[WC] La2MnCoPb2 [P-4m2, tetragonal]: magnetic moment per atom = 0.78 μB per atom
[revTPSS] BaFe2ZrO6 [P4/mmm, tetragonal]: magnetic moment per atom = 0.51 μB per atom
[LDA] MnAu [Pm-3m, cubic], ε_[001] = +1%, uniaxial: magnetic moment per atom = 0.00 μB per atom
[r2SCAN] Ba2CrAsO6 [Fm-3m, cubic]: magnetic moment per atom = 0.00 μB per atom